Relaxed structures from a DFT study of these cases:
- a Si vacancy with added 2 H near the interface of Si4O5N2 on Si(001)
- a Si vacancy near the interface of Si4O5N2 on Si(001)

They can include metastable forms and reference structures, such as a clean host or a free molecule. Learned potentials proposed many of the starting structures, and made any amorphous part.

A periodic cell (H8N22O54Si153), relaxed in r2SCAN:
237
Lattice="11.5491 0 0 0 11.5491 0 -0.5436 -0.5228 28.8671" pbc="T T T"
O 10.911 7.294 0.162
O 0.394 11.348 0.287
O 3.302 11.323 0.312
Si 10.299 11.417 0.484
Si 2.194 3.556 0.648
Si 9.295 3.842 0.562
O 5.144 6.022 0.583
Si 4.567 7.533 0.644
Si 4.944 11.249 0.616
Si 5.198 3.28 0.822
Si 9.464 7.448 0.998
Si 2.267 7.588 1.002
Si 1.843 11.35 1.107
Si 9.555 1.785 1.796
O 5.546 8.069 1.833
Si 9.545 9.582 1.947
Si 5.466 5.235 2.029
Si 1.785 5.526 2.008
Si 5.48 1.451 2.126
Si 1.831 1.824 2.221
Si 9.369 5.516 2.218
Si 5.527 9.661 2.278
Si 1.812 9.422 2.367
Si 7.578 1.715 3.246
Si 11.344 1.856 3.395
Si 7.382 5.606 3.404
Si 11.395 5.561 3.411
Si 7.61 9.652 3.377
Si 3.64 5.558 3.493
Si 11.33 9.457 3.499
Si 3.69 1.72 3.619
Si 3.68 9.566 3.729
Si 7.487 3.645 4.71
Si 7.489 7.61 4.69
Si 7.574 -0.067 4.805
Si 11.364 3.703 4.836
Si 11.344 7.499 4.796
Si 11.351 11.448 4.77
Si 3.687 3.683 4.9
Si 3.687 7.511 4.861
Si 3.63 11.446 5.043
Si 9.4 3.699 6.136
Si 9.396 7.533 6.122
Si 1.653 -0.113 6.242
Si 9.466 -0.103 6.181
Si 1.727 3.681 6.212
Si 5.639 3.67 6.191
Si 1.722 7.532 6.17
Si 5.632 7.554 6.169
Si 5.65 11.427 6.209
Si 5.643 5.62 7.529
Si 9.404 5.624 7.516
Si 1.693 9.474 7.518
Si 5.607 9.48 7.535
Si 9.431 9.48 7.495
Si 1.702 1.788 7.594
Si 5.619 1.772 7.575
Si 9.44 1.801 7.554
Si 1.726 5.622 7.554
Si 3.636 9.496 8.848
Si 3.665 1.773 8.886
Si 7.526 1.769 8.934
Si 11.345 1.788 8.946
Si 3.686 5.617 8.875
Si 7.526 5.628 8.931
Si 11.335 5.624 8.904
Si 7.525 9.491 8.899
Si 11.342 9.485 8.891
Si 3.642 -0.143 10.231
Si 3.673 3.682 10.248
Si 3.643 7.572 10.199
Si 11.347 7.58 10.247
Si 7.516 -0.157 10.306
Si 11.351 -0.157 10.292
Si -0.187 3.702 10.289
Si 7.512 3.69 10.272
Si 7.527 7.58 10.264
Si 1.76 -0.16 11.646
Si 5.531 -0.135 11.625
Si 9.427 3.644 11.618
Si 1.762 3.668 11.63
Si 5.585 3.702 11.623
Si 1.737 7.548 11.603
Si 9.449 7.599 11.631
Si 5.552 7.65 11.566
Si 9.441 -0.168 11.682
Si 9.468 5.609 12.855
Si 5.522 5.713 12.852
Si 1.739 1.757 13.045
Si 5.554 1.773 13.006
Si 9.435 1.751 13.05
Si 1.746 5.603 12.959
Si 1.928 9.455 12.956
Si 5.455 9.527 12.994
Si 9.437 9.483 13.083
Si 7.498 5.768 14.056
Si -0.217 5.429 14.256
Si 3.678 5.737 14.319
Si -0.188 1.69 14.432
Si 7.472 1.715 14.373
Si 3.664 1.9 14.424
Si -0.04 9.398 14.37
Si 7.425 9.609 14.501
H 3.894 10.44 15.074
Si 7.322 3.84 15.295
Si -0.109 7.354 15.537
Si 7.491 7.543 15.604
H 3.633 8.758 15.632
Si 3.59 3.865 15.744
Si -0.158 -0.267 15.793
Si -0.275 3.587 15.835
Si 3.76 0.107 15.906
Si 7.607 -0.026 16.049
Si 3.705 7.345 16.064
Si 9.064 3.854 16.759
Si 5.628 4.415 16.817
Si 9.478 7.093 16.77
Si 5.789 6.746 17.003
Si 1.626 6.803 17.015
Si 1.732 0.194 17.054
H 1.619 1.686 17.089
Si 1.664 4.337 17.093
Si 5.598 0 17.353
N 9.295 5.43 17.408
Si 9.696 -0.061 17.463
O 8.318 2.768 17.818
O 5.357 10.124 18.204
O 1.317 7.821 18.279
O 6.042 3.942 18.372
N 9.767 7.633 18.413
O 10.265 1.1 18.517
N 5.687 1.345 18.499
O 6.298 6.941 18.55
O 9.469 10.229 18.464
O 1.985 3.665 18.565
Si 6.922 2.606 18.657
Si 9.71 6.006 18.947
Si 1.852 -0.059 19.389
Si 9.388 8.931 19.426
O 11.146 5.452 19.464
O 3.409 8.666 19.547
Si 4.428 9.935 19.55
N 3.568 -0.104 19.639
Si 1.803 8.367 19.715
Si 4.553 1.315 19.835
Si 7.154 7.048 19.918
Si 10.867 1.309 20.033
N 1.047 1.472 19.985
N 7.804 8.658 20.026
Si 1.925 3.021 20.055
N 8.503 5.913 20.134
N 1.193 9.985 20.083
O 7.419 2.337 20.165
N 3.488 2.518 20.603
O 1.373 7.093 20.718
O 7.554 -0.304 20.82
Si 0.453 5.696 20.831
O 10.377 9.013 20.765
O 5.413 9.691 20.809
O 10.588 -0.019 20.905
O 10.145 2.491 20.885
O 1.327 4.286 20.984
H 6.165 6.825 20.972
Si 7.016 9.738 21.076
Si -0.109 10.19 21.193
Si 7.055 1.181 21.27
N 5.375 1.156 21.391
Si 9.024 5.633 21.741
N 10.755 5.858 22.039
H 2.908 0.516 22.116
Si 3.881 1.611 22.107
O 8.632 4.144 22.236
Si 9.266 2.662 22.264
O 8.02 1.633 22.487
O 8.109 6.686 22.566
O 7.314 9.263 22.611
O 0.522 10.383 22.686
Si 7.232 7.807 23.322
O 5.644 7.417 23.368
O 10.209 2.444 23.55
O 3.936 2.058 23.674
H 1.252 4.715 23.746
Si 10.964 6.156 23.726
O 10.803 7.742 24.072
Si 1.007 10.893 24.175
H 7.078 4.374 24.337
N 0.865 5.458 24.314
O 3.227 8.088 24.334
O 2.517 -0.073 24.38
O 9.651 5.529 24.467
O 0.066 0.56 24.656
Si 4.707 7.508 24.686
Si 3.577 1.038 24.932
Si 10.491 1.675 24.94
N 7.837 7.745 24.924
N 0.878 9.482 25.129
N 7.109 4.949 25.167
Si 8.385 6.081 25.321
Si 10.904 8.755 25.341
O 4.916 0.272 25.424
O 4.598 6.024 25.372
O 9.789 9.918 25.419
Si 2.198 8.501 25.542
O 9.203 0.928 25.581
N 5.379 8.617 25.817
O 10.986 2.798 25.978
Si 1.352 5.549 25.968
Si 7.06 8.83 26.033
N 7.272 10.553 26.017
O 3.024 1.942 26.154
Si 5.731 5.141 26.164
O 1.812 7.078 26.218
Si 8.899 11.022 26.226
O 2.478 4.468 26.396
Si 5.935 -0.082 26.653
O 10.875 7.918 26.72
O 2.961 9.382 26.65
N 5.096 3.668 26.79
N 8.868 6.152 26.946
Si 3.402 3.286 27.018
N 0.007 5.261 27.012
Si 4.455 9.101 27.168
O 6.495 1.296 27.301
Si -0.395 3.622 27.349
O 6.29 6.033 27.413
Si 10.457 6.513 27.426
O 7.452 8.382 27.552
O 9.228 11.021 27.818
Si 6.08 2.752 27.923
Si 7.622 6.795 27.946
N 5.102 10.537 27.878
O 0.727 2.829 28.189
O 4.375 7.887 28.215
O 9.897 3.604 28.332
O 7.435 3.45 28.463
H 1.204 7.314 28.516
N 3.191 2.989 28.732

A periodic cell (H8N22O54Si153, charge -2), relaxed in r2SCAN:
237
Lattice="11.5491 0 0 0 11.5491 0 -0.5436 -0.5228 28.8671" pbc="T T T"
O 10.91 7.293 0.159
O 0.394 11.345 0.283
O 3.297 11.313 0.305
Si 10.299 11.414 0.497
Si 9.298 3.837 0.57
O 5.141 6.02 0.582
Si 4.565 7.531 0.646
Si 4.939 11.247 0.625
Si 2.194 3.555 0.656
Si 5.196 3.28 0.832
Si 9.466 7.446 1.008
Si 2.268 7.585 1.016
Si 1.842 11.346 1.112
Si 9.555 1.78 1.806
O 5.558 8.074 1.816
Si 5.467 5.237 2.035
Si 1.786 5.521 2.021
Si 9.547 9.579 1.961
Si 5.477 1.449 2.131
Si 1.833 1.819 2.225
Si 9.371 5.511 2.225
Si 5.529 9.66 2.286
Si 1.812 9.422 2.377
Si 7.575 1.712 3.259
Si 11.348 1.849 3.405
Si 7.382 5.603 3.413
Si 11.396 5.554 3.428
Si 7.609 9.649 3.392
Si 3.644 5.553 3.506
Si 11.333 9.452 3.515
Si 3.689 1.717 3.631
Si 3.684 9.56 3.739
Si 7.484 3.643 4.725
Si 7.49 7.606 4.707
Si 7.575 -0.07 4.822
Si 11.346 7.495 4.815
Si 11.355 11.444 4.787
Si 3.69 3.679 4.918
Si 11.369 3.694 4.852
Si 3.69 7.507 4.877
Si 3.634 11.441 5.055
Si 9.402 3.692 6.145
Si 9.397 7.531 6.141
Si 9.468 -0.108 6.198
Si 1.731 3.676 6.236
Si 5.638 3.666 6.216
Si 1.725 7.53 6.191
Si 5.632 7.552 6.19
Si 5.65 11.422 6.229
Si 1.659 11.43 6.261
Si 9.408 5.612 7.521
Si 1.701 9.469 7.545
Si 9.432 9.478 7.52
Si 1.71 1.78 7.619
Si 5.619 1.766 7.601
Si 9.44 1.801 7.564
Si 1.731 5.619 7.578
Si 5.642 5.618 7.555
Si 5.605 9.477 7.562
Si 3.669 1.745 8.928
Si 3.687 5.634 8.915
Si 7.536 5.628 8.943
Si 11.332 5.63 8.916
Si 3.639 9.491 8.887
Si 7.527 9.487 8.924
Si 11.344 9.482 8.914
Si 7.531 1.752 8.953
Si 11.342 1.778 8.958
Si -0.18 -0.154 10.316
Si 3.647 -0.166 10.297
Si 7.493 -0.161 10.343
Si -0.185 3.698 10.292
Si 3.675 3.677 10.261
Si 7.512 3.684 10.278
Si -0.187 7.573 10.274
Si 3.648 7.582 10.264
Si 7.512 7.569 10.283
Si 9.429 3.645 11.626
Si 1.76 3.665 11.642
Si 5.587 3.696 11.638
Si 9.448 7.62 11.635
Si 5.576 7.723 11.613
Si 9.444 -0.188 11.685
Si 1.721 7.622 11.652
Si 1.745 11.31 11.695
Si 5.544 11.315 11.693
Si 5.528 5.737 12.831
Si 1.741 5.626 12.94
Si 9.467 5.62 12.851
Si 1.738 1.73 13.032
Si 5.554 1.74 12.992
Si 9.438 1.74 13.044
Si 2.039 9.448 13.12
Si 9.442 9.486 13.129
Si 5.33 9.499 13.192
Si 7.496 5.779 14.056
Si -0.215 5.439 14.251
Si 3.679 5.757 14.298
Si -0.05 9.398 14.288
Si -0.186 1.679 14.43
Si 7.47 1.712 14.369
Si 3.666 1.895 14.412
Si 7.45 9.625 14.433
H 4.015 10.446 14.998
Si 7.328 3.842 15.283
Si -0.116 7.381 15.512
Si 7.5 7.577 15.584
H 3.612 8.791 15.642
Si 3.594 3.875 15.719
Si -0.275 3.586 15.818
Si -0.172 11.249 15.768
Si 3.773 0.081 15.874
Si 7.623 -0.046 16.026
Si 3.704 7.37 16.043
Si 9.069 3.858 16.746
Si 9.478 7.097 16.743
Si 5.629 4.429 16.796
Si 1.735 0.172 17.011
Si 1.626 6.814 16.982
Si 5.793 6.764 16.971
H 1.647 1.668 17.071
Si 1.667 4.347 17.064
Si 5.61 0.002 17.323
Si 9.694 -0.053 17.439
N 9.294 5.434 17.402
O 8.326 2.785 17.828
O 5.367 10.132 18.205
O 1.314 7.813 18.274
O 6.035 3.948 18.362
N 9.766 7.639 18.403
O 10.264 1.104 18.517
N 5.695 1.345 18.493
O 6.301 6.944 18.535
O 9.477 10.249 18.473
Si 6.921 2.617 18.64
O 1.986 3.682 18.553
Si 9.711 6.015 18.927
Si 1.851 -0.056 19.347
Si 9.392 8.94 19.408
O 11.141 5.456 19.465
O 3.41 8.671 19.545
Si 4.43 9.943 19.535
N 3.566 -0.1 19.634
Si 1.803 8.37 19.695
Si 4.555 1.317 19.814
Si 7.157 7.057 19.893
Si 10.873 1.313 20.018
N 1.051 1.478 19.969
Si 1.926 3.027 20.032
N 7.809 8.665 20.02
N 8.507 5.923 20.127
N 1.195 9.989 20.069
O 7.411 2.35 20.16
N 3.488 2.523 20.592
O 1.375 7.1 20.717
O 7.555 -0.299 20.824
Si 0.457 5.702 20.818
O 10.376 9.02 20.762
O 5.41 9.696 20.805
O 10.602 -0.006 20.913
O 10.151 2.493 20.885
O 1.331 4.291 20.978
H 6.179 6.836 20.961
Si 7.014 9.742 21.062
Si -0.103 10.194 21.174
Si 7.05 1.189 21.255
N 5.371 1.156 21.383
Si 9.028 5.638 21.725
N 10.759 5.861 22.036
H 2.898 0.522 22.108
Si 3.875 1.613 22.086
O 8.639 4.15 22.233
Si 9.264 2.663 22.253
O 8.013 1.641 22.479
O 8.114 6.679 22.575
O 7.309 9.262 22.603
O 0.527 10.374 22.678
Si 7.233 7.807 23.311
O 5.645 7.412 23.369
O 10.196 2.443 23.552
O 3.934 2.056 23.661
H 1.29 4.76 23.721
Si 10.962 6.156 23.718
O 10.797 7.743 24.069
Si 1.006 10.889 24.161
H 7.077 4.384 24.33
N 0.864 5.461 24.314
O 3.228 8.081 24.334
O 2.514 -0.072 24.379
O 9.657 5.53 24.474
O 0.06 0.554 24.645
Si 4.71 7.506 24.686
Si 3.578 1.041 24.921
Si 10.489 1.672 24.936
N 7.835 7.748 24.919
N 0.878 9.48 25.124
N 7.111 4.95 25.167
Si 8.386 6.086 25.317
Si 10.904 8.753 25.338
O 4.914 0.272 25.421
O 4.601 6.021 25.373
O 9.789 9.917 25.425
Si 2.197 8.499 25.54
O 9.205 0.924 25.587
N 5.377 8.617 25.817
O 10.992 2.789 25.978
Si 1.35 5.548 25.968
Si 7.058 8.83 26.031
N 7.27 10.553 26.017
O 3.028 1.947 26.145
Si 5.735 5.139 26.167
O 1.814 7.076 26.219
Si 8.899 11.019 26.235
O 2.48 4.469 26.393
O 2.961 9.385 26.642
Si 5.929 -0.084 26.655
O 10.879 7.914 26.716
N 5.097 3.668 26.792
N 8.867 6.157 26.943
Si 3.402 3.286 27.021
N 0.003 5.257 27.006
Si 4.452 9.099 27.17
O 6.487 1.296 27.3
Si -0.395 3.617 27.35
O 6.294 6.033 27.413
Si 10.456 6.511 27.425
O 7.45 8.381 27.548
O 9.226 11.014 27.825
Si 6.078 2.75 27.933
N 5.099 10.534 27.878
Si 7.625 6.796 27.952
O 0.731 2.832 28.188
O 4.362 7.876 28.202
O 9.893 3.598 28.325
O 7.439 3.443 28.461
H 1.207 7.306 28.527
N 3.191 2.987 28.731

A periodic cell (H8N22O54Si153, charge -1, net moment 1 μB), relaxed in r2SCAN:
237
Lattice="11.5491 0 0 0 11.5491 0 -0.5436 -0.5228 28.8671" pbc="T T T"
O 10.913 7.294 0.16
O 0.396 11.347 0.286
O 3.302 11.319 0.309
Si 10.301 11.416 0.49
Si 2.196 3.556 0.65
Si 9.299 3.841 0.566
O 5.144 6.021 0.582
Si 4.568 7.533 0.644
Si 4.944 11.248 0.62
Si 5.199 3.281 0.826
Si 9.468 7.448 1.002
Si 2.269 7.588 1.009
Si 1.845 11.349 1.11
Si 9.558 1.784 1.801
O 5.555 8.071 1.824
Si 5.469 5.237 2.031
Si 1.789 5.524 2.013
Si 9.548 9.581 1.954
Si 5.482 1.451 2.127
Si 1.835 1.823 2.223
Si 9.373 5.515 2.222
Si 5.531 9.661 2.281
Si 1.815 9.423 2.372
Si 7.58 1.715 3.252
Si 11.35 1.854 3.401
Si 7.384 5.606 3.408
Si 11.399 5.559 3.418
Si 7.612 9.652 3.384
Si 3.645 5.557 3.498
Si 11.335 9.456 3.507
Si 3.692 1.72 3.624
Si 3.685 9.563 3.734
Si 7.489 3.645 4.717
Si 7.493 7.609 4.698
Si 7.578 -0.067 4.813
Si 11.371 3.7 4.844
Si 11.349 7.498 4.804
Si 11.358 11.447 4.778
Si 3.693 3.682 4.908
Si 3.693 7.509 4.868
Si 3.637 11.445 5.048
Si 9.405 3.698 6.141
Si 9.401 7.533 6.129
Si 9.471 -0.104 6.189
Si 1.735 3.68 6.224
Si 5.642 3.669 6.204
Si 1.728 7.533 6.18
Si 5.636 7.554 6.179
Si 5.654 11.426 6.218
Si 1.661 11.434 6.25
Si 5.647 5.621 7.542
Si 9.41 5.62 7.52
Si 1.702 9.472 7.531
Si 5.611 9.48 7.548
Si 9.437 9.48 7.505
Si 1.712 1.784 7.606
Si 5.624 1.77 7.588
Si 9.446 1.802 7.56
Si 1.734 5.622 7.566
Si 3.672 1.76 8.907
Si 7.534 1.762 8.942
Si 3.691 5.628 8.896
Si 7.534 5.63 8.938
Si 11.338 5.628 8.909
Si 3.642 9.495 8.866
Si 7.532 9.49 8.909
Si 11.347 9.484 8.9
Si 11.35 1.783 8.952
Si 3.647 7.58 10.233
Si -0.182 -0.156 10.303
Si 3.648 -0.154 10.264
Si 7.511 -0.157 10.321
Si -0.181 3.701 10.29
Si 3.678 3.681 10.254
Si 7.517 3.689 10.275
Si -0.19 7.577 10.258
Si 7.523 7.578 10.275
Si 9.433 3.645 11.621
Si 1.766 3.667 11.637
Si 5.59 3.7 11.63
Si 1.729 7.591 11.627
Si 9.454 7.61 11.631
Si 5.567 7.686 11.59
Si 1.756 -0.205 11.67
Si 5.545 -0.179 11.654
Si 9.448 -0.178 11.681
Si 5.528 5.724 12.842
Si 1.746 5.617 12.947
Si 9.472 5.615 12.852
Si 1.742 1.741 13.035
Si 9.441 1.744 13.045
Si 5.559 1.758 12.998
Si 2.002 9.451 13.049
Si 5.408 9.519 13.089
Si 9.446 9.484 13.104
Si 7.501 5.771 14.055
Si -0.212 5.435 14.253
Si 3.682 5.746 14.309
Si -0.04 9.398 14.322
Si -0.182 1.684 14.429
Si 7.477 1.712 14.369
Si 3.668 1.898 14.415
Si 7.448 9.614 14.463
H 3.926 10.443 15.045
Si 7.328 3.839 15.288
Si -0.11 7.37 15.522
Si 7.5 7.558 15.594
H 3.639 8.772 15.636
Si 3.595 3.869 15.73
Si -0.161 -0.285 15.778
Si -0.272 3.586 15.824
Si 3.767 0.1 15.893
Si 7.618 -0.037 16.036
Si 3.71 7.356 16.055
Si 9.07 3.854 16.751
Si 5.632 4.419 16.805
Si 9.482 7.093 16.756
Si 1.733 0.188 17.033
Si 1.629 6.809 16.995
Si 5.795 6.751 16.987
H 1.63 1.681 17.085
Si 1.668 4.342 17.078
Si 5.607 -0.001 17.336
Si 9.699 -0.059 17.448
N 9.298 5.43 17.404
O 8.326 2.775 17.822
O 5.364 10.126 18.203
O 1.318 7.817 18.274
O 6.042 3.942 18.366
N 9.77 7.634 18.407
O 10.268 1.1 18.515
N 5.695 1.342 18.495
O 6.304 6.939 18.541
O 9.476 10.237 18.467
Si 6.925 2.609 18.647
O 1.988 3.674 18.559
Si 9.713 6.008 18.936
Si 1.853 -0.058 19.367
Si 9.393 8.934 19.416
O 11.145 5.451 19.465
O 3.412 8.668 19.544
Si 4.432 9.938 19.54
N 3.57 -0.103 19.635
Si 1.805 8.368 19.703
Si 4.557 1.315 19.823
Si 7.159 7.051 19.905
Si 10.872 1.31 20.024
N 1.051 1.475 19.977
Si 1.928 3.023 20.043
N 7.81 8.661 20.022
N 8.507 5.917 20.13
N 1.197 9.987 20.075
O 7.418 2.343 20.162
N 3.491 2.519 20.596
O 1.376 7.096 20.716
O 7.557 -0.303 20.821
Si 0.457 5.698 20.823
O 10.379 9.016 20.763
O 5.414 9.692 20.805
O 10.597 -0.014 20.907
O 10.15 2.491 20.883
O 1.332 4.288 20.982
H 6.175 6.83 20.966
Si 7.017 9.739 21.068
Si -0.104 10.192 21.183
Si 7.055 1.184 21.262
N 5.376 1.155 21.386
Si 9.029 5.634 21.732
N 10.76 5.859 22.037
H 2.906 0.518 22.111
Si 3.881 1.611 22.095
O 8.64 4.146 22.234
Si 9.268 2.661 22.257
O 8.019 1.636 22.482
O 8.114 6.681 22.571
O 7.314 9.262 22.606
O 0.526 10.38 22.681
Si 7.235 7.806 23.315
O 5.647 7.414 23.368
O 10.207 2.441 23.548
O 3.938 2.057 23.666
H 1.277 4.741 23.732
Si 10.966 6.156 23.721
O 10.801 7.743 24.069
Si 1.009 10.891 24.168
H 7.081 4.378 24.334
N 0.868 5.461 24.313
O 3.23 8.084 24.333
O 2.519 -0.073 24.379
O 9.657 5.529 24.471
O 0.067 0.557 24.653
Si 4.711 7.506 24.685
Si 3.58 1.04 24.925
Si 10.492 1.673 24.937
N 7.839 7.746 24.921
N 0.881 9.48 25.125
N 7.113 4.949 25.167
Si 8.389 6.084 25.318
Si 10.907 8.754 25.339
O 4.918 0.272 25.421
O 4.602 6.022 25.372
O 9.792 9.918 25.421
Si 2.2 8.5 25.54
O 9.206 0.925 25.583
N 5.38 8.617 25.816
O 10.989 2.795 25.977
Si 1.354 5.549 25.967
Si 7.061 8.83 26.031
N 7.274 10.553 26.016
O 3.029 1.944 26.148
Si 5.736 5.14 26.165
O 1.817 7.077 26.219
Si 8.902 11.02 26.23
O 2.482 4.469 26.394
O 2.964 9.384 26.645
Si 5.935 -0.083 26.653
O 10.88 7.916 26.717
N 5.099 3.668 26.79
N 8.87 6.155 26.944
Si 3.405 3.286 27.019
N 0.008 5.259 27.008
Si 4.456 9.1 27.168
O 6.494 1.296 27.3
Si -0.393 3.62 27.349
O 6.295 6.033 27.413
Si 10.46 6.513 27.425
O 7.454 8.382 27.549
O 9.23 11.018 27.821
Si 6.082 2.751 27.927
Si 7.626 6.795 27.948
N 5.103 10.535 27.877
O 0.732 2.831 28.186
O 4.371 7.882 28.208
O 9.899 3.603 28.33
O 7.44 3.446 28.461
H 1.207 7.311 28.52
N 3.193 2.988 28.731

A periodic cell (H8N22O54Si153, charge -2), relaxed in r2SCAN:
237
Lattice="11.5491 0 0 0 11.5491 0 -0.5436 -0.5228 28.8671" pbc="T T T"
O 10.912 7.293 0.156
O 0.397 11.349 0.288
O 3.303 11.318 0.31
Si 10.302 11.417 0.497
Si 9.3 3.84 0.566
O 5.143 6.023 0.583
Si 4.57 7.535 0.646
Si 4.945 11.249 0.623
Si 2.196 3.56 0.654
Si 5.196 3.283 0.827
Si 9.47 7.448 1.003
Si 2.272 7.591 1.012
Si 1.847 11.35 1.114
Si 9.562 1.786 1.807
O 5.56 8.074 1.821
Si 5.47 5.238 2.033
Si 1.793 5.527 2.017
Si 9.552 9.58 1.961
Si 5.483 1.453 2.129
Si 1.839 1.824 2.225
Si 9.378 5.514 2.223
Si 5.534 9.661 2.285
Si 1.817 9.425 2.377
Si 7.58 1.716 3.258
Si 11.356 1.854 3.406
Si 7.387 5.605 3.41
Si 11.405 5.559 3.423
Si 7.614 9.652 3.391
Si 3.648 5.557 3.503
Si 11.338 9.456 3.515
Si 3.695 1.719 3.63
Si 3.688 9.563 3.739
Si 7.49 3.647 4.722
Si 7.494 7.607 4.704
Si 7.579 -0.066 4.82
Si 11.384 3.701 4.849
Si 11.352 7.497 4.813
Si 11.361 11.448 4.787
Si 3.699 3.683 4.914
Si 3.696 7.509 4.875
Si 3.64 11.444 5.054
Si 9.414 3.699 6.135
Si 9.402 7.532 6.136
Si 9.472 -0.102 6.196
Si 1.746 3.679 6.238
Si 5.644 3.669 6.214
Si 1.732 7.531 6.19
Si 5.637 7.553 6.189
Si 5.655 11.425 6.229
Si 1.666 11.434 6.26
Si 9.408 5.613 7.519
Si 1.707 9.471 7.541
Si 9.43 9.48 7.512
Si 1.727 1.782 7.622
Si 5.629 1.77 7.6
Si 9.447 1.812 7.558
Si 1.746 5.624 7.583
Si 5.65 5.62 7.555
Si 5.613 9.478 7.56
Si 3.685 1.75 8.935
Si 7.543 1.767 8.947
Si 3.701 5.636 8.925
Si 7.54 5.628 8.946
Si 11.335 5.617 8.906
Si 3.644 9.493 8.883
Si 7.531 9.489 8.925
Si 11.345 9.483 8.899
Si 11.351 1.796 8.95
Si 11.338 7.564 10.247
Si 3.682 -0.171 10.3
Si 7.501 -0.147 10.323
Si 11.348 -0.146 10.291
Si -0.174 3.703 10.307
Si 3.69 3.679 10.274
Si 7.511 3.69 10.287
Si 3.677 7.594 10.271
Si 7.505 7.569 10.284
Si 1.739 -0.149 11.641
Si 9.431 3.645 11.626
Si 1.709 7.529 11.6
Si 9.441 7.602 11.632
Si 9.439 -0.176 11.679
Si 1.778 3.679 11.658
Si 5.593 3.71 11.663
Si 5.592 7.723 11.651
Si 5.579 11.315 11.705
Si 9.466 5.612 12.859
Si 5.498 5.74 12.876
Si 5.561 1.74 12.999
Si 9.438 1.742 13.047
Si 1.78 5.613 12.996
Si 1.691 9.453 12.951
Si 1.75 1.754 13.058
Si 9.418 9.483 13.101
Si 5.426 9.513 13.217
H 3.001 9.396 13.674
Si 7.494 5.776 14.06
Si -0.214 5.434 14.253
Si -0.19 1.696 14.433
Si 7.475 1.715 14.376
Si 3.684 1.888 14.436
Si 3.687 5.835 14.409
Si -0.162 9.38 14.386
Si 7.481 9.6 14.466
H 3.953 10.352 15.098
Si 7.326 3.841 15.292
Si -0.081 7.341 15.556
Si 7.495 7.548 15.614
Si 3.603 3.879 15.727
Si -0.174 -0.267 15.789
Si -0.257 3.594 15.836
Si 3.763 0.051 15.883
Si 3.736 7.713 15.914
Si 7.62 -0.042 16.035
Si 9.073 3.851 16.745
Si 9.488 7.083 16.75
Si 5.628 4.445 16.802
Si 1.781 6.864 16.934
Si 1.74 0.179 17.026
Si 5.701 6.79 16.951
H 1.632 1.673 17.076
Si 1.693 4.383 17.076
Si 5.602 -0.004 17.333
N 9.296 5.423 17.406
Si 9.684 -0.051 17.454
O 8.325 2.774 17.821
O 5.385 10.141 18.234
O 1.356 7.795 18.26
O 6.044 3.96 18.367
N 9.771 7.63 18.409
O 10.256 1.101 18.528
N 5.687 1.352 18.487
O 6.277 6.955 18.513
O 9.479 10.238 18.47
Si 6.918 2.622 18.635
O 1.991 3.682 18.559
Si 9.706 6.005 18.931
Si 1.849 -0.059 19.355
Si 9.388 8.929 19.409
O 11.129 5.436 19.471
N 3.564 -0.1 19.64
O 3.418 8.671 19.579
Si 4.432 9.942 19.551
Si 1.81 8.361 19.684
Si 4.552 1.319 19.812
Si 7.135 7.055 19.868
Si 10.873 1.31 20.027
N 1.049 1.477 19.976
Si 1.925 3.029 20.035
N 7.801 8.66 20.013
N 8.491 5.921 20.121
N 1.189 9.982 20.06
O 7.413 2.346 20.153
N 3.487 2.523 20.597
O 1.363 7.099 20.713
O 7.559 -0.301 20.821
Si 0.452 5.699 20.814
O 10.367 9.018 20.766
O 5.411 9.702 20.825
O 10.603 -0.01 20.92
O 10.151 2.492 20.891
H 6.169 6.834 20.948
O 1.328 4.291 20.986
Si 7.017 9.74 21.06
Si 7.051 1.187 21.249
Si -0.104 10.186 21.17
N 5.372 1.157 21.38
Si 9.018 5.638 21.716
N 10.75 5.862 22.033
H 2.902 0.519 22.113
Si 3.877 1.611 22.085
O 8.633 4.151 22.232
Si 9.259 2.665 22.253
O 8.01 1.64 22.477
O 8.109 6.672 22.58
O 7.321 9.262 22.602
O 0.532 10.365 22.674
Si 7.235 7.809 23.307
O 5.645 7.419 23.369
O 10.189 2.448 23.555
O 3.936 2.055 23.662
H 1.301 4.781 23.708
Si 10.957 6.158 23.712
O 10.791 7.746 24.065
Si 1.006 10.886 24.155
H 7.075 4.389 24.327
N 0.861 5.465 24.31
O 3.227 8.085 24.336
O 2.514 -0.074 24.382
O 9.66 5.53 24.48
O 0.057 0.55 24.635
Si 4.71 7.511 24.684
Si 3.577 1.04 24.919
Si 10.49 1.671 24.932
N 7.834 7.749 24.919
N 0.877 9.48 25.125
N 7.111 4.95 25.167
Si 8.386 6.088 25.314
Si 10.903 8.753 25.335
O 4.914 0.272 25.422
O 4.602 6.026 25.373
O 9.789 9.917 25.429
Si 2.196 8.5 25.541
O 9.209 0.926 25.593
N 5.377 8.621 25.817
O 11.003 2.784 25.976
Si 1.349 5.549 25.962
Si 7.059 8.832 26.029
N 7.272 10.555 26.02
O 3.029 1.946 26.145
Si 5.735 5.143 26.165
O 1.816 7.075 26.221
Si 8.901 11.02 26.236
O 2.478 4.469 26.39
O 2.96 9.383 26.648
Si 5.931 -0.081 26.653
O 10.88 7.913 26.713
N 5.097 3.671 26.79
N 8.866 6.158 26.943
Si 3.402 3.287 27.016
N 0.004 5.256 27.003
Si 4.453 9.102 27.169
O 6.49 1.298 27.3
Si -0.394 3.616 27.345
O 6.294 6.033 27.415
Si 10.456 6.51 27.421
O 7.45 8.383 27.548
O 9.227 11.015 27.828
Si 6.078 2.753 27.929
Si 7.625 6.798 27.949
N 5.1 10.537 27.878
O 0.726 2.834 28.194
O 4.37 7.882 28.207
O 9.889 3.596 28.315
O 7.435 3.446 28.467
H 1.21 7.312 28.523
N 3.191 2.99 28.728
